Computed values

Q: What does DFT (LDA) give for Al2 O6 Pb1 Sr1 (space group #123) (external pressure of 2 GPa)?
A: The density of states within about 0.2 eV of the Fermi energy is 0.507 states/eV per atom.

Q: What does DFT (LDA) give for a sheet of Hf1 S2 Se2 V1 (in-plane strain: +1.5%, biaxial)?
A: The density of states within about 0.2 eV of the Fermi energy is 0.607 states/eV per atom, the spin polarization near EF is 86.22 % and the largest local spin magnetic moment μ_spin is 1.050 μ_B.

Q: What does DFT-PBE give for Cr3 N4 W1 (space group #187) (remark: doubtful)?
A: The density of states within about 0.2 eV of the Fermi energy is 0.685 states/eV per atom.

Q: What does DFT (LDA) give for Ge2 Mn1 Ni2 (space group #63) ((100) plane strained biaxially by -3%, remaining dimensions unchanged) (remark: doubtful)?
A: The density of states within about 0.2 eV of the Fermi energy is 1.388 states/eV per atom, the E(ε) − E(0) is 26.59 meV atom⁻¹ and the average in-plane stress (σxx + σyy)/2 (tensile > 0) is -11.86 GPa.

Q: What does AM05 give for ordered CoGe0.5Si0.5 (space group #123)?
A: The density of states within about 0.2 eV of the Fermi energy is 0.599 states/eV per atom, the Fermi-surface average of vF is 3.378 10⁵ m/s, the spin polarization near EF is -6.04 % and the largest local spin magnetic moment μ_spin is 0.417 μ_B.

Q: What does rev-vdW-DF2 give for I1 Nb1 P1 (space group #187)?
A: The density of states within about 0.2 eV of the Fermi energy is 0.927 states/eV per atom.

Task: estimate the DFT (r2SCAN) result for AlB2-type hafnium diboride (space group #191) (+3% axial strain in the [0001] direction).
Answer: density of states within about 0.2 eV of the Fermi energy 0.091 states/eV per atom, E(ε) − E(0) 10.51 meV atom⁻¹ and uniaxial stress (+ tensile, − compressive) 11.97 GPa

Q: What does DFT-PBEsol give for Ag1 Cu2 Pt1 (space group #10) ((001) plane strained biaxially by +2%, remaining dimensions unchanged)?
A: The density of states within about 0.2 eV of the Fermi energy is 0.341 states/eV per atom, the Fermi-surface average of vF is 7.408 10⁵ m/s, the E(ε) − E(0) is 12.96 meV atom⁻¹ and the average in-plane stress (σxx + σyy)/2 (tensile > 0) is 7.182 GPa.

Q: What does PW91 give for Co1 I1 Ni1 Sb1 (space group #156)?
A: The density of states within about 0.2 eV of the Fermi energy is 0.750 states/eV per atom, the Fermi-surface average of vF is 2.357 10⁵ m/s, the spin polarization near EF is -25.20 % and the largest local spin magnetic moment μ_spin is 1.698 μ_B.

Q: What does DFT-PBE give for ZrW3Si4 (space group Pmm2) (+3% shear strain between [001] and [010])?
A: The density of states within about 0.2 eV of the Fermi energy is 0.424 states/eV per atom.

Task: estimate the DFT-PBE result for L11 PtCu.
Answer: density of states within about 0.2 eV of the Fermi energy 0.428 states/eV per atom and Fermi-surface average of vF 7.388 10⁵ m/s

Q: What does DFT (r2SCAN) give for N5 Nb3 Ta1 V1 (space group #8) ((001) plane strained biaxially by -3.6%, remaining dimensions unchanged)?
A: The density of states within about 0.2 eV of the Fermi energy is 0.105 states/eV per atom, the E(ε) − E(0) is 77.60 meV atom⁻¹ and the average in-plane stress (σxx + σyy)/2 (tensile > 0) is -35.70 GPa.

Q: What does DFT (r2SCAN) give for Cu2 Sn2 Th1 (space group #129) ((001) biaxial strain, ε = +1%) (remark: doubtful)?
A: The density of states within about 0.2 eV of the Fermi energy is 0.306 states/eV per atom.

Task: estimate the DFT-PBE result for Cl1 H1 Ni4 (space group #10).
Answer: density of states within about 0.2 eV of the Fermi energy 1.200 states/eV per atom, spin polarization near EF -55.01 % and largest local spin magnetic moment μ_spin 0.509 μ_B

Q: What does DFT-PBEsol give for In1 Ni2 O6 Y1 (space group #146) (at the lattice parameters of BiInNi2O6)?
A: The density of states within about 0.2 eV of the Fermi energy is 0.354 states/eV per atom, the spin polarization near EF is -12.28 % and the largest local spin magnetic moment μ_spin is 0.581 μ_B.

Task: estimate the LAK result for B2 RuZr (space group #221) (at the lattice parameters of CuZr).
Answer: density of states within about 0.2 eV of the Fermi energy 0.226 states/eV per atom and Fermi-surface average of vF 6.785 10⁵ m/s